Simulation summary

* zinc-doped 4H-SiC (P6_3mc) containing 1.3×10²¹ cm⁻³ of substitutional Zn_C (2.78% of that sublattice), periodic array of neutral dopants, site beside 4 Si (hexagonal), at the undoped r2SCAN lattice, site symmetry 3m, no spin-orbit coupling: HSE06 on r2SCAN geometries (remark: not checked against measurements; another form is close in energy, and other methods may prefer it) computed band centre of the majority-spin Zn p impurity band in the band gap above the VBM 1.24 eV, computed bottom of the majority-spin Zn p level in the gap above the valence band edge 1.18 eV, computed E_top of the majority-spin Zn p gap level − E_VBM 1.27 eV, electron filling of the majority-spin zinc p level in the bandgap 100 %, fraction on the zinc atom of the majority-spin Zn p level in the gap 28 %